Simulation summary

We ran HSE06 on r2SCAN geometries on Ga-doped Si3Ge (P-4m2, 1.5×10²¹ cm⁻³, 4.17% of Si sites substituted) (ordered alloy, periodic array of neutral dopants, site beside 2 Si and 2 Ge, at the undoped r2SCAN lattice, site symmetry mm2, no spin-orbit coupling) (remark: this method missed its lab check; another form is close in energy, and other methods may prefer it) and found that its calculated host band gap change from the same number of free holes alone (jellium countercharge, no dopant atoms) is -0.002 eV, its conductivity effective mass of the undoped host with an equal hole concentration in jellium is 0.374 mₑ and its bare plasma energy of the undoped host with the same number of holes in jellium is 2.36 eV.
When oxygen interstitial defect in a-Ga-Zn-O, Ga/Zn = 5/1 (at a site where it relaxes in charge state 0 to a peroxide ion, with O–Ga bonds of 2.06 and 2.07 Å on one O and 1.93 and 2.06 Å on the other) is calculated with HSE06 (relaxed in HSE06) (remark: a learned potential made the glass; not checked against measurements, and a related check on crystals missed; the RPA puts such levels lower in energy; one site in one model), the transition level ε(0/2-) measured down from the CBM is 1.67 eV.
We ran PBEsol ΔSCF on r2SCAN+rVV10 geometries on a C atom (bonded to 3 H and C; C-C 1.52 Å) of gaseous N,N'-di-tert-butylacetamidine (HtBu-amd) (in the isolated-molecule limit) and found that its C 1s CEBE (vs. vacuum, calibrated to one measured line) is 290.60 eV and its shift in C 1s core ionisation energy relative to carbon attached to 4 H in CH4 gas is -0.24 eV.
When an O vacancy with added H near the interface of amorphous Al2O3 on amorphous InGaZnO4 (2.4 Å into the amorphous InGaZnO4 from interface 1) is calculated with TASK (remark: one site in one model; shallow levels aren't counted; the passivant doesn't stay bonded at the defect; a nearby site is lower; a lower state of another sort isn't counted; includes a wider rearrangement of the stack), the stable charge state q at EF = EV (amorphous InGaZnO4) is 3 e and the most stable charge state when EF lies at the CBM of a-InGaZnO4 is 1 e.
When the gas-phase reaction As(NMe2) → As + NMe2 is calculated with a collision-limit estimate on CCSD(T)//PBE0-D3(BJ) (remark: not checked against measurements; a ground state's spin is unsure), the common logarithm of an upper bound on the high-pressure-limit rate constant in s⁻¹ at 200 °C is -5.5, the common logarithm of an upper bound on the high-pressure-limit rate constant in s⁻¹ at 300 °C is -1.6 and the common logarithm of an upper bound on the high-pressure-limit rate constant in s⁻¹ at 400 °C is 1.2.
When an isolated Nb⁰–Tc⁰ atom pair (state: lowest found, energy reference: free atoms) is calculated with scalar-relativistic PBE0 (remark: not checked against measurements), the interaction energy ΔE_int at 0.7 Å is 857.6 eV, the interaction energy ΔE_int at 0.8 Å is 512.5 eV, the interaction energy ΔE_int at 0.9 Å is 300.5 eV, the interaction energy ΔE_int at 1 Å is 175.5 eV, the interaction energy ΔE_int at 1.1 Å is 102.2 eV and the interaction energy ΔE_int at 1.2 Å is 58.30 eV.
When the aqueous cleavage of the Si-O bond of Si(OH)2-O in the ring Si(OH)2O(SiH2O)4 (a cluster model of SiO2) by acid hydrolysis with H3O⁺ (3 further explicit waters, etchant at 1 mol/L, associative path) is calculated with ωB97M-V/SMD//B3LYP-D4 (remark: this method missed its lab check; probably too high, as the hydronium must stay beside the bond), the electronic energy of the reactant complex relative to the isolated reactants is -43.2 kJ/mol, the ΔE_elec of TS1 (Si-O formation) vs. separated reactants is 1.0 kJ/mol, the electronic energy change from the separated reactants to the first intermediate (adduct) is -6.4 kJ/mol, the relative electronic energy of TS2 (H transfer, separated reactants as zero) is 12.5 kJ/mol, the INT2 (adduct) electronic energy relative to infinitely separated reactants is 6.7 kJ/mol and the electronic energy of the third transition state relative to the separated reactants (Si-O breaks and 2 H transfers) is 16.8 kJ/mol.
When a Br atom (bonded to Ti, and to Ru of the surface; one of 2 alike) of intact adsorbed TiBr4 on pristine Ru(0001) (surface coverage 0.99 nm⁻²) is calculated with RPBE ΔSCF on r2SCAN+rVV10 geometries (remark: its lab check passed, but had no case like this; partly dissociated, with a bond stretched by over 18%), the Br 3d5/2 core-electron binding energy (CEBE) from EF on a scale anchored to one measured line is 69.14 eV.